* Ta3Al3C (#227): DFT (r2SCAN) elongation of the crystal's equilibrium form 1, equilibrium morphology flatness 1, weighted surface energy of the Wulff shape 2.202 J/m2, formation energy E_f of 5 nm NPs -0.214 eV atom⁻¹, degree of sphericity of the equilibrium crystal habit 0.96
* ZnIn2SnAs4 (I-42m): r²SCAN+rVV10 elongation of the crystal's equilibrium form 1.05, equilibrium morphology flatness 1, surface area fraction of the dominant form on the equilibrium crystal shape 52 %, weighted surface energy of the Wulff shape 0.77 J/m2, formation energy E_f of 5 nm NPs -0.136 eV atom⁻¹, degree of sphericity of the equilibrium crystal habit 0.94